Computed values

When manganese at the tantalum position (site 2 of 2) in 6R-TaSe$_2$ (1 out of 8) is calculated with r²SCAN, the density of states within about 0.4 eV of the Fermi level is 0.413 states/eV per atom, the spin polarisation near the Fermi level is -11.29 %, the net spin moment of the cell is 2.881 μB and the largest spin moment on one atom is 3.643 μB.

When phosphorus at the sulfur position (site 4 of 8) in Ta$_2$NbWS$_8$ (space group P3m1) (1 out of 32) is calculated with r2SCAN+rVV10 (remark: doubtful: the cells may differ in a second way, such as a distortion that only some of them made, so their differences needn't come from the stated change), the density of states within about 0.4 eV of the Fermi level is 0.472 states/eV per atom.

When scandium at the titanium position in TiTaAl$_4$ (space group Cmcm) (1 out of 6) is calculated with TM, the density of states within about 0.4 eV of the Fermi level is 0.419 states/eV per atom.

When lead at the aluminum position (next to 6 Al and 8 Ru) in Ru$_3$CuAl$_4$ (space group Pmmm) (1 out of 16) is calculated with r2SCAN+rVV10+SOC, the density of states within about 0.4 eV of the Fermi level is 0.269 states/eV per atom.

When V$_5$Rh$_4$Pd (space group P4/mmm) is calculated with optB88-vdW, the density of states within about 0.4 eV of the Fermi level is 1.071 states/eV per atom.

When La$_8$Ge$_3$Se$_5$ (space group R$\bar{3}$m) is calculated with r²SCAN, the density of states within about 0.4 eV of the Fermi level is 0.286 states/eV per atom.

We ran r²SCAN on gold at the rhodium position in CeRhIn$_5$ (space group P4/mmm) (1 out of 4) and found that its density of states within about 0.4 eV of the Fermi level is 0.570 states/eV per atom, its spin polarisation near the Fermi level is 29.66 %, its net spin moment of the cell is 3.951 μB and its largest spin moment on one atom is 0.897 μB.

When neutral antisite niobium on the beryllium sublattice (12-fold site) in Be$_{12}$Nb (space group I4/mmm) (52-atom simulation cell) is calculated with LDA, the density of states within about 0.4 eV of the Fermi level is 0.204 states/eV per atom.

We ran BEEF-vdW on ordered HfAl$_{2.5}$Ga$_{0.5}$ (space group C222) and found that its density of states within about 0.4 eV of the Fermi level is 0.346 states/eV per atom and its energy of mixing from HfGa3 and HfAl3 in the I4/mmm structure is 7.974 meV/atom.

We ran r2SCAN+D3(BJ)-ATM on the neutral selenium vacancy in CuIn$_2$S$_2$Se$_2$ (space group C2) (35-atom simulation cell) and found that its density of states within about 0.4 eV of the Fermi level is 0.567 states/eV per atom.

When the neutral silver vacancy (site 4 of 4) in Ag$_7$Cu$_2$ (space group C2/m) (27-atom simulation cell) is calculated with GGA-PBEsol, the density of states within about 0.4 eV of the Fermi level is 0.265 states/eV per atom.

When neutral antisite nickel on the antimony sublattice in Ni$_9$SiSb$_2$ (space group P4/mmm) (48-atom simulation cell) is calculated with r2SCAN+rVV10, the density of states within about 0.4 eV of the Fermi level is 0.737 states/eV per atom, the spin polarisation near the Fermi level is -9.49 %, the net spin moment of the cell is 1.231 μB and the largest spin moment on one atom is 0.819 μB.

When Ca2Zn4AlSn3 (space group C222) is calculated with SG4, the density of states within about 0.4 eV of the Fermi level is 0.274 states/eV per atom.

We ran GGA-PBEsol on tantalum at the titanium position (next to 4 Ru and 4 Ti) in Ti$_3$Ru (space group Fm$\bar{3}$m) (1 out of 24) (remark: doubtful: the cells may be in different spin or electronic states, so their differences needn't come from the stated change) and found that its density of states within about 0.4 eV of the Fermi level is 1.468 states/eV per atom, its net spin moment of the cell is 0.784 μB and its largest spin moment on one atom is 0.701 μB.

We ran r²SCAN on a neutral carbon interstitial defect in SrAgSi (space group P6$_3$/mmc) (24-atom simulation cell) and found that its density of states within about 0.4 eV of the Fermi level is 0.577 states/eV per atom.

We ran HSE on the neutral magnesium vacancy (8-fold site) in Sr$_2$Mg$_6$Zn$_3$ (space group P31m) (33-atom simulation cell) and found that its density of states within about 0.4 eV of the Fermi level is 0.525 states/eV per atom.